Simulation summary

At the rev-vdW-DF2 level, GaGe2SbTe5 [P3m1] shows a density of states within about 0.4 eV of the Fermi level of 0.350 states/eV per atom. According to r2SCAN, Ta6CN2 [#149] has a density of states within about 0.4 eV of the Fermi level of 0.290 states/eV per atom, a shear modulus (Hill average) of 156.1 GPa, a Young's modulus (Hill average) of 398.4 GPa, a highest zone-centre vibration of the computed cell of 680.8 cm⁻¹, a Poisson's ratio (Hill average) of 0.276 and a longitudinal speed of sound in a polycrystal of 5.718 km/s. According to LDA, Sb replacing Pt (Sb_Pt) in VPtS4 [#164] (1 in 4) has a density of states within about 0.4 eV of the Fermi level of 0.598 states/eV per atom, a spin polarisation near the Fermi level of 46.86 %, a net spin moment of the cell of 4.79 μB and a largest spin moment on one atom of 1.144 μB. According to r2SCAN, TiNbW2Al12 [#139] has a density of states within about 0.4 eV of the Fermi level of 0.267 states/eV per atom and an energy of mixing from TiWAl6 and NbWAl6 in the P4/mmm structure of -4.333 meV/atom. At the PBEsol level, Ga replacing Zn (GaZn) in CuZn [#166] (1 in 16) shows a density of states within about 0.4 eV of the Fermi level of 0.264 states/eV per atom. At the LDA level, NbWAl10 [#149] (remark: doubtful) shows a density of states within about 0.4 eV of the Fermi level of 0.298 states/eV per atom. At the LAK level, Ni replacing Fe (NiFe) (14-fold site) in Fe8CN [#225] (12.5% Ni) shows a density of states within about 0.4 eV of the Fermi level of 0.598 states/eV per atom, a spin polarisation near the Fermi level of -59.59 %, a net spin moment of the cell of 20.16 μB and a largest spin moment on one atom of 3.134 μB. According to LDA, the neutral Ga vacancy (VGa) (site 1 of 2) in InGa3N2As2 [#38] (32-atom cell) has a density of states within about 0.4 eV of the Fermi level of 0.155 states/eV per atom. According to PBEsol, PbSi2Ge3 [#156] has a density of states within about 0.4 eV of the Fermi level of 0.168 states/eV per atom. According to GFN1-xTB (tight binding), a neutral O interstitial (O_i) in TaSi4C5 [#156] (40-atom cell) has a density of states within about 0.4 eV of the Fermi level of 0.246 states/eV per atom. At the r2SCAN level, B replacing N (BN) (next to 6 Nb) in TaNb3N4 [#187] (1 in 16) (remark: doubtful) shows a density of states within about 0.4 eV of the Fermi level of 0.217 states/eV per atom. According to PBEsol, Ru [#225] (remark: doubtful: the k-mesh, or the interpolation on it, may be too coarse) has a density of states within about 0.4 eV of the Fermi level of 1.008 states/eV per atom.